Q: What does r2SCAN give for V14MoRh (P4/mmm)?
A: The nearest-neighbour V–V distance is 2.58 angstrom, the nearest-neighbour V–Mo distance is 2.60 angstrom and the nearest-neighbour V–Rh distance is 2.60 angstrom.

Q: What does r2SCAN give for Al2O3 (R-3)?
A: The in-plane (ab) hole effective mass is 3.0 mₑ and the mh* along c is 2.1 mₑ.

Q: What does r2SCAN give for Na2Ga2GeS6 (Fdd2)?
A: The average electron effective mass is 1.10 mₑ.

Task: estimate the r2SCAN result for Sr2Zn2Ga3 (C2/m).
Answer: elastic modulus c44 23.0 GPa, elastic modulus c55 14.9 GPa, elastic modulus c66 17.8 GPa, elastic modulus c15 -7.9 GPa, elastic modulus c25 1.3 GPa and elastic modulus c35 0.1 GPa